DFT results

Within GAM, In5AlRh2Y6Ge4 (space group Amm2) is found to have an electronic DOS in a window of about ±0.4 eV centered on the Fermi energy of 0.374 states/eV per atom. Hf2TiTaN (space group P4/mmm) was studied in HSE06 hybrid DFT, where its electronic DOS in a window of about ±0.4 eV centered on the Fermi energy equals 0.473 states/eV per atom. Within DFT (PBEsol), Pd3Ti2(010) surface (space group Cmcm) (9.4 Å thick film) is found to have an electronic DOS in a window of about ±0.4 eV centered on the Fermi energy of 0.991 states/eV per atom. GaNi4Sr2Ge (space group P21/m) was studied in BEEF-vdW, where its electronic DOS in a window of about ±0.4 eV centered on the Fermi energy equals 0.493 states/eV per atom. La3Ir4P4 (space group Immm) was studied in TM, where its electronic DOS in a window of about ±0.4 eV centered on the Fermi energy equals 0.403 states/eV per atom. PbZn2AgBa (space group Imm2) was studied in DFT (PBEsol), where its electronic DOS in a window of about ±0.4 eV centered on the Fermi energy equals 0.484 states/eV per atom. CoCuAl (space group P3m1) was studied in DFT (PBEsol), where its electronic DOS in a window of about ±0.4 eV centered on the Fermi energy equals 0.843 states/eV per atom, its spin polarization ratio near the Fermi energy equals -36.77 % and its maximum atom-resolved spin moment equals 0.951 μ_B. Within HSE06 hybrid DFT, Zr substituting for Ti in TiMoGe4 (space group C2/m) (1 in 6) is found to have an electronic DOS in a window of about ±0.4 eV centered on the Fermi energy of 0.279 states/eV per atom. Within DFT (PBEsol), a Ca-for-Sr substitution in Ga4Ir2RuSr (space group R-3m) (sublattice concentration 1/4) is found to have an electronic DOS in a window of about ±0.4 eV centered on the Fermi energy of 0.398 states/eV per atom. Within DFT (PBEsol), Sc6Si2Te3Se (space group P-1) is found to have an electronic DOS in a window of about ±0.4 eV centered on the Fermi energy of 0.367 states/eV per atom. SnGe13C2 (space group Cm) was studied in mBEEF, where its electronic DOS in a window of about ±0.4 eV centered on the Fermi energy equals 0.092 states/eV per atom. A Se-for-N substitution in H-phase AlTi2N (sublattice concentration 1/8) was studied in HSE06 hybrid DFT, where its electronic DOS in a window of about ±0.4 eV centered on the Fermi energy equals 0.343 states/eV per atom.